Formula  System  Method  Remark  Result
dissociative (e,2e) reaction of gas-phase GeCl3(OCH2CF3) leading to neutral GeCl3 and structurally rearranged OCH2CF3⁺  -  PBE0-D3(BJ)//ωB97X-D3(BJ)  not checked against measurements  thermochemical threshold energy at 0 K 11.36 eV
amorphous Al2O3 with 7.2 OH per nm²  surface Al atom (bonded to 4 O, and to N of the adsorbate; 1.5 Å below the adsorbate-free surface's top heavy atom) beside intact adsorbed NH, coverage 0.90 per nm²  r2SCAN+rVV10  one small patch, and a learned potential made the glass; the surface is metastable, as it has a lower form; at best metastable, as a reacted form is lower; a bond of the surface opens  shortest bond length Al-O 1.74 Å; longest bond length Al-O 1.85 Å; bond length Al-N (to the adsorbate) 2.07 Å
ZnO (P63mc) with Ti on 2.08% of the Zn sites (8.8×10²⁰ cm⁻³)  periodic array of neutral dopants, at the undoped r2SCAN lattice, no spin-orbit coupling  r2SCAN meta-GGA  the same calculation in HSE06 missed its lab check  calculated change in the band gap (undoped host with as many electrons in jellium) -0.037 eV; rise of the absorption edge (undoped host with as many electrons in jellium) 1.621 eV; optical effective mass (undoped host with as many electrons in jellium) 0.522 m_e; unscreened plasma energy (undoped host with as many electrons in jellium) 2.16 eV
adsorbate-free Ru(0001)  C atom (in C2H5Ga; bonded to 2 H, C and Ga) of reacted GaEt3 (split into C2H5Ga (on Ru) and 2 × C2H5 (on Ru)), surface coverage 0.99 nm⁻²  r2SCAN ΔSCF on r2SCAN+rVV10 geometries  its lab check passed, but had no case like this; other products may be lower  core-level C 1s binding energy (from the Fermi level, calibrated to one measured line) 283.77 eV
Si0.5Ge0.5(100), with OH on each dimer's Si and H on its Ge, on alternate sides of the row  etch step (*Ge)(*GeH)(*Si)Si(OH) + H2O(g) → (*Ge)(*Si)Si(OH)2 + *GeH2 (H2O breaking the Si-Ge dimer bond), at the Si that starts bonded to O at 1.66, Si at 2.36, Ge at 2.40 and Ge at 2.46 Å, whose 2.46 Å bond breaks, 1.22 nm² cell  r2SCAN+rVV10  one random arrangement of the alloy  change in the cell's outward dipole (at the transition state, from the surface before the step) 0.22 e Å; Hirshfeld charge of the reacting Si atom (at the transition state) 0.24 e; Hirshfeld charge of the reacting Ge atom (at the transition state) -0.05 e; Hirshfeld charge of the reacting O atom (at the transition state) -0.13 e; Hirshfeld charge of the reacting H atom (at the transition state) 0.15 e; change in the cell's outward dipole (with the products adsorbed, from the surface before the step) -0.02 e Å
diamond cubic Si  Ag–H complex (Ag_Si–H_i), charge -1, spin 1/2, about Cs symmetry, nucleus: Si with 3 Si at 2.31 to 2.32 Å and 1 Ag at 2.36 Å, 4.08 Å from the atom with the most spin  r2SCAN on HSE06 geometries  not fully relaxed; rough, as it's sensitive to the k-mesh; the isotropic part lacks core polarization  isotropic ²⁹Si hyperfine coupling a 10.9 MHz; axial ²⁹Si hyperfine coupling b (A∥ = a + 2b) -0.62 MHz
gas-phase reaction SnI4 → SnI3 + I  -  a collision-limit estimate on PBE0-D3(BJ)  not checked against measurements  log10 of an upper bound on the high-pressure rate constant in s⁻¹ (200 °C) -6.0; log10 of an upper bound on the high-pressure rate constant in s⁻¹ (300 °C) -1.9; log10 of an upper bound on the high-pressure rate constant in s⁻¹ (400 °C) 1.1
amorphous In2O3  In atom (bonded to 6 O; 2.44 Å from the defect) at interstitial H (charge +1; as a hydroxyl; nearest metals In at 2.4 Å, In at 2.4 Å, In at 2.8 Å, In at 2.9 Å and In at 3.3 Å)  LAK on r2SCAN geometries  such values missed their lab check, which had only other elements; a learned potential made the glass  quadrupole coupling C_Q of ¹¹⁵In -98 MHz
the gas-phase dissociation SrI2 → SrI + I  -  PBE0-D3(BJ)//ωB97X-D3(BJ)  not checked against measurements  bond dissociation energy at 0 K 3.62 eV
amorphous In-Ga-Zn oxide (In:Ga:Zn = 1:3:6)  O atom (bonded to 3 Zn; 3.56 Å from the defect) at interstitial H (charge -1; as H on metal; nearest metals Zn at 1.7 Å, Zn at 1.7 Å, Zn at 2.9 Å, Ga at 3.0 Å and Zn at 3.3 Å)  HSE06 on r2SCAN geometries  such values missed their lab check; a learned potential made the glass; usually not the lowest form at this charge; includes a lasting rearrangement of the glass; the sign means little, as η is near 1  quadrupole coupling C_Q of ¹⁷O 4.30 MHz
fluorine–chlorine neutral-atom pair in isolation  lowest state found, E_int/Vnn, with Vnn the nuclear repulsion energy  scalar-relativistic r2SCAN  not checked against measurements  screening function (1.4 Å apart) -0.000948; screening function (1.5 Å apart) -0.00162
O2 on β-Si3N4(0001) with surface coverages of 6.0 OH/nm² and 6.0 NH/nm²  not dissociated, surface concentration 0.67E14 cm-2  RPBE-D3//r2SCAN+rVV10  not checked against measurements; the surface is metastable, as it has a lower form  adsorption energy (negative if bound) -0.10 eV
bare NiSi(010), in the setting Pnma, whose b is the shortest axis  HfCl4 adsorbed on a full inhibitor layer of butanethiol (bound by BuSH → C4H9S* + H*; 4.4 per nm²), less one molecule per cell,, 1.13 nm² cell  optB88-vdW//r2SCAN+rVV10  not checked against measurements; includes a rearrangement of the surface; the reference layer relaxed to a lower form; the slab has a lower form  molecular adsorption energy (negative if bound) -1.35 eV
Al(N(CH3)2)3Cl* → Al(N(CH3)2)3* + Cl* on the Al-terminated θ-CuAl2(001) surface  -  rev-vdW-DF2  this method missed its lab check  activation barrier from the adsorbed reactant 0.95 eV
Cl in place of one Si atom in the top plane of the Si-terminated MnP-type RhSi(011) surface  axes b < a < c, Cl relaxes off the site  rev-vdW-DF2  metastable, as the impurity lies lower away from the site  height of Cl above the clean surface's top atoms 1.10 Å; displacement of Cl from the lattice site 1.68 Å; distance from Cl to the nearest Rh 2.39 Å; Bader charge of Cl -0.44 e; largest displacement of a host atom 0.20 Å
cubic BN  substitutional F on the N site (F_N), 1 × 10²⁰ cm⁻³ defects in the +1 charge state, 1 unpaired electron each, excluding scattering by free carriers  r2SCAN + T-matrix and Boltzmann transport  this method missed its lab check on dopants that give free carriers; the defect's scattering is probably a little low; leaves out scattering by the defect's spin or reorientation; rough, as an atom is too loosely held to be harmonic  lattice thermal conductivity at 300 K (free paths limited by boundaries to 20 nm) 55.9 W/(m K); lattice thermal conductivity at 300 K (free paths limited by boundaries to 100 nm) 135 W/(m K); lattice thermal conductivity at 300 K (free paths limited by boundaries to 1000 nm) 241 W/(m K)